First-principles data

vdW-DF run on LiNbCl6 (R-3), -1.6% uniaxial strain along [0001] finished: calculated min. direct gap = 2.066 eV
r2SCAN run on Pb3S2Se (P-3m1) finished: lowest optical phonon frequency at Γ (imaginary shown as negative) = 35.96 1/cm
PBEsol run on CaCdCl4, 2D sheet, -3% uniaxial strain in its plane, at right angles to a shortest lattice vector finished: calculated min. direct gap = 4.050 eV
PET-OMat-S+D3(BJ) (machine-learned potential) run on magnesium phosphide (P-3m1) finished: formation energy from the elements = -0.7 eV per atom; vs lab value: Mg3P2 (cubic, Ia-3): formation enthalpy -466 kJ/mol
PBEsol run on AuCu3-type ThSn3 finished: lowest optical phonon frequency at Γ (imaginary shown as negative) = 78.49 1/cm
vdW-DF-cx run on RuSi2 (Fm-3m) finished: cell volume per atom = 15 A^3/atom
PBEsol run on MnFeCo3Pt3 (R-3m) (remark: doubtful) finished: magnetic moment per atom = 1.5 μB/atom
PBEsol run on Si2GeO6 (C222), +1.6% uniaxial strain along [100] finished: maximum first-shell bond length around silicon = 1.621 Å, mean ε_trans = -0.566 %
SevenNet-l3i5+D3(BJ) (machine-learned potential) run on ordered MgSn0.5Ge0.5O3 (R3) finished: formation energy from the elements = -2.2 eV per atom
MEAM (force field) run on Fe3Co2Ni (P2/m), -1% biaxial strain in the (100) plane finished: cell volume per atom = 11 A^3/atom
PBEsol run on GaAl4As4P (R3m) finished: formation energy from the elements = -0.4 eV per atom
PBEsol run on Pt2NiCu9 (P4/mmm), +3.6% shear strain between [001] and [100] finished: calculated energy band gap = 0.0 eV